Simulation summary

formula; case; theory; remark; result
amorphous SiO2 with 4.1 OH per nm²; "reaction O-H* + AlMe3 → O-AlMe2* + CH4 (AlMe3 = trimethylaluminium) at a full inhibitor layer of bis(dimethylamino)dimethylsilane (bound by SiMe2(NMe2)2 + H* → SiC4H12N* + C2H7N; 2.1 per nm²), less one molecule per cell,, 1.45 nm² cell"; r²SCAN+rVV10; "one patch of a glass that a learned potential made; the reference layer relaxed to a lower form; the slab has a lower form"; "QTAIM charge of the reacting O atom at the transition state -1.57 e; QTAIM charge of the reacting H atom at the transition state 0.54 e; QTAIM charge of the reacting Al atom at the transition state 2.42 e; QTAIM charge of the reacting C atom at the transition state -0.69 e"
OH-terminated amorphous Al2O3 (7.2 OH nm⁻²); "reaction [C2H3O2]* + Mo(MeCp)(CO)2(NO) → [C2H3O2]Mo(MeCp)(CO)(NO)* + CO (Mo(MeCp)(CO)2(NO) = dicarbonyl(methylcyclopentadienyl)(nitrosyl)molybdenum) at a full inhibitor layer of acetic acid (bound by AcOH + OH* → C2H3O2* + H2O; 5.4 per nm²), less one molecule per cell,, lateral cell area: 1.11 nm²"; r²SCAN+rVV10; "an unconfirmed saddle; one patch of a glass that a learned potential made; the reference layer relaxed to a lower form; the slab has a lower form"; "QTAIM charge of the reacting O atom at the transition state -1.26 e; QTAIM charge of the reacting Mo atom at the transition state 1.58 e; QTAIM charge of the reacting C atom at the transition state 0.98 e"